{"formula": "near-interface O vacancy complexed with 2 F atoms at o-HfO2(100)/a-SiO2", "case": "d = 0.7 Å from interface 1, in the o-HfO2 region", "xc": "HSE06", "remark": "one site in one model", "spin-only total magnetic moment of the supercell, charge state 0 [μ_B]": 0.00}
{"formula": "rutile TiO2", "sg": "P42/mnm", "case": "Co on Ti's site, charge 0, spin 1/2, about C1 symmetry, nucleus: Ti with 6 O at 1.88 to 2.01 Å, 3.5 Å from the atom with the most spin", "xc": "r²SCAN on HSE06 geometries", "remark": "hardly checked against measurements for such a metal; a lower, rearranged state exists; in a test radical the isotropic part was over 25% off the all-electron value", "⁴⁷Ti isotropic hyperfine coupling constant [MHz]": 1.16, "axial component of the ⁴⁷Ti hyperfine tensor, (A∥ − a_iso)/2 [MHz]": 0.02}
{"formula": "Si-Si + N complex at a regular bond near the Si4O5N2/Si(001) interface", "case": "0.1 Å into the a-Si4O5N2 from interface 2", "xc": "HISS", "remark": "one site in one model; shallow levels aren't counted; the defect moves or rebonds away from this site", "most stable defect charge state with the Fermi energy at the top of the silicon valence band [e]": 1, "stable charge q with the Fermi energy at the bottom of the Si conduction band [e]": -1}
{"formula": "isolated Ag adatom at the B-type step (triangular microfacet) on Pd(111)", "xc": "transition-state theory on r²SCAN+rVV10 with PBEsol's prefactor", "remark": "this method missed its lab check on barriers; the slab's magnetism may be an artefact", "interlayer mass-transport rate per path, hopping mechanism, downward, at 25 °C [s⁻¹]": 1000, "interlayer mass-transport rate per path, hopping mechanism, downward, at 100 °C [s⁻¹]": 71000, "interlayer mass-transport rate per path, hopping mechanism, downward, at 250 °C [s⁻¹]": 8.9e+06, "interlayer mass-transport rate per path, hopping mechanism, downward, at 400 °C [s⁻¹]": 1.3e+08}
{"formula": "amorphous Ga-Zn-O with Ga:Zn = 1:5", "case": "O atom (neighbours Ga at 1.84 Å (which has 4 O), Zn at 1.98 Å (4 O), Zn at 2.00 Å (4 O)), quenched, defect-free, sample ID 7, 1 eV broadening applied, energy calibrant: measured ZnO peak", "xc": "r²SCAN with a full core hole", "remark": "not checked against measurements; a learned potential made the glass", "O K-edge absorption intensity at the top of peak 1 of 2 (as a cross section) [Mb]": 1.12, "absolute height of the 2nd of 2 peaks in the oxygen K-edge absorption spectrum [Mb]": 0.45}
{"formula": "pristine Ru(0001)", "case": "band of the umbrella of CH3 bonded to C (2 modes per cell) at the reacting site after the step AlMe2(OiPr) → AlMe(OiPr)* + Me*, in-plane cell area of 1.0 nm²", "xc": "r²SCAN+rVV10", "remark": "not checked against measurements; the product may have lower forms", "IR intensity per cell from the dynamic dipole normal to the surface [km/mol]": 8.5}
{"formula": "hydroxylated α-cristobalite SiO2(101) (single silanols, 4.9 OH/nm²)", "case": "band of the antisymmetric C-H stretch of CH3 bonded to N (the higher in wavenumber of 2 such; 6 modes per cell) at the reacting site after the step La-O-H* + Hf(NMe2)4 → La-O-Hf(NMe2)3* + HNMe2 (earlier: LaCp3 binds at O-H and loses Cp as CpH, then H2O replaces the grafted group's Cp with OH, releasing CpH (twice)), in-plane cell area of 1.6 nm²", "xc": "r²SCAN+rVV10", "remark": "such values missed their lab check in r2SCAN+rVV10; other bonds also changed, which the equation doesn't show; the product may have lower forms", "mean harmonic wavenumber weighted by IR intensity [1/cm]": 3034, "ν_anh (Morse estimate) [1/cm]": 2902, "ω_harm (D in place of H) [1/cm]": 2246}
{"formula": "HfO4Zr", "sg": "Pc, no. 7", "case": "Va_O-Va_Zr complex, O site, 1 Hf + 2 Zr neighbours at a mean 2.11 Å, net moment 0 μB at charge 0 and 1 μB at charge -1", "xc": "r2SCAN", "remark": "one charge is never the lowest (negative U); from an extrapolated curve; such values missed their lab check", "Franck–Condon relaxation energy in charge state 0 after a vertical transition from charge state -1 [eV]": 4.59, "Huang–Rhys factor S for relaxation in charge state 0 from the geometry of charge state -1": 69}